First-principles data

According to DFT-PBEsol, MgGa2Te4 [P-42m] has a modulus of rigidity (Hill average) of 14.83 GPa, a Young's modulus (Voigt–Reuss–Hill average) of 38.49 GPa, a C11 of 49.57 GPa, a C12 of 34.97 GPa and a C13 of 21.66 GPa. At the PET-OMat-S (machine-learned potential) level, Nb5Mo3 [P4/mmm] shows a modulus of rigidity (Hill average) of 45.54 GPa, a Young's modulus (Voigt–Reuss–Hill average) of 126.9 GPa, a C11 of 313.1 GPa, a C12 of 143.5 GPa, a C13 of 142.2 GPa and a C33 of 300.8 GPa. At the PET-OMat-S (machine-learned potential) level, Al2AsCd4N8P [Pm] shows a modulus of rigidity (Hill average) of 67.42 GPa, a Young's modulus (Voigt–Reuss–Hill average) of 174.9 GPa, a highest Γ-point phonon frequency of the simulation cell of 896.8 cm^-1, an excess enthalpy over a mechanical mixture of Pmn21 Cd2AlPN4 and Pmn21 Cd2AlAsN4 of 4.748 meV atom⁻¹, a ν (Hill average) of 0.297 and a v_L (polycrystal) of 6.338 km s⁻¹. At the DFT-PBEsol level, AsBaIrO6 [P312] shows a modulus of rigidity (Hill average) of 42.34 GPa, a Young's modulus (Voigt–Reuss–Hill average) of 112.1 GPa, a C11 of 219.6 GPa, a C12 of 115.5 GPa, a C13 of 57.25 GPa and a C33 of 124.2 GPa. At the PET-OMat-S (machine-learned potential) level, the mercury zinc cadmium selenide Hg2Zn3CdSe6 [P1] shows a modulus of rigidity (Hill average) of 20.03 GPa, a Young's modulus (Voigt–Reuss–Hill average) of 52.79 GPa, a highest Γ-point phonon frequency of the simulation cell of 202.7 cm^-1, an excess enthalpy over a mechanical mixture of Cc HgZn2Se3 and Cc HgCd2Se3 of 4.777 meV atom⁻¹, a ν (Hill average) of 0.318 and a v_L (polycrystal) of 3.508 km s⁻¹. According to MACE-MPA-0 (machine-learned potential), the titanium molybdenum aluminum carbide Ti2MoAlC2 [P3m1] has a modulus of rigidity (Hill average) of 111.8 GPa, a Young's modulus (Voigt–Reuss–Hill average) of 275.5 GPa, a C11 of 364.1 GPa, a C12 of 124.4 GPa, a C13 of 87.23 GPa and a C33 of 251.3 GPa. At the DFT-PBEsol level, Hg7S2Te5 [R3m] shows a modulus of rigidity (Hill average) of 13.49 GPa, a Young's modulus (Voigt–Reuss–Hill average) of 36.76 GPa, a C11 of 66.68 GPa, a C12 of 34.26 GPa, a C13 of 31.25 GPa and a C33 of 75.21 GPa. According to DFT (r2SCAN), the magnesium copper gallium telluride Mg2CuGaTe4 [I-42m] has a modulus of rigidity (Hill average) of 18.33 GPa, a Young's modulus (Voigt–Reuss–Hill average) of 48.36 GPa, a C11 of 59.06 GPa, a C12 of 36.74 GPa and a C13 of 36.54 GPa. According to SevenNet-0+D3(BJ) (machine-learned potential), Al7C2GaO8 [Cm] has a modulus of rigidity (Hill average) of 50.17 GPa, a Young's modulus (Voigt–Reuss–Hill average) of 133.4 GPa, a highest Γ-point phonon frequency of the simulation cell of 867.0 cm^-1, an excess enthalpy over a mechanical mixture of Cmc21 Al4CO4 and Cmc21 Ga4CO4 of -1.510 meV atom⁻¹, a ν (Hill average) of 0.329 and a v_L (polycrystal) of 8.097 km s⁻¹. According to DFT-PBEsol, Ga2Al2As3Sb [Amm2] has a modulus of rigidity (Hill average) of 36.40 GPa, a Young's modulus (Voigt–Reuss–Hill average) of 91.84 GPa, a ν (Hill average) of 0.262, an empirical Vickers hardness estimate of 5.496 GPa, a v_L (polycrystal) of 4.938 km s⁻¹ and a polycrystalline shear wave velocity of 2.806 km s⁻¹. According to PET-OMat-S+D3(BJ) (machine-learned potential), C5PbSi4 [R3m] has a modulus of rigidity (Hill average) of 135.1 GPa, a Young's modulus (Voigt–Reuss–Hill average) of 323.6 GPa, a C11 of 382.4 GPa, a C12 of 75.45 GPa, a C13 of 59.27 GPa and a C33 of 454.9 GPa. At the SevenNet-l3i5 (machine-learned potential) level, TaNbW8Mo2 [P-1] shows a modulus of rigidity (Hill average) of 76.22 GPa, a Young's modulus (Voigt–Reuss–Hill average) of 210.2 GPa, a highest Γ-point phonon frequency of the simulation cell of 205.6 cm^-1, an excess enthalpy over a mechanical mixture of C2/m NbW4Mo and C2/m TaW4Mo of 0.404 meV atom⁻¹, a ν (Hill average) of 0.379 and a v_L (polycrystal) of 4.883 km s⁻¹.